Calculated properties

Al₈Os₃Ru [Immm] / GGA-PBEsol / mean distance from Ru to its 14 nearest neighbours: 2.786 Å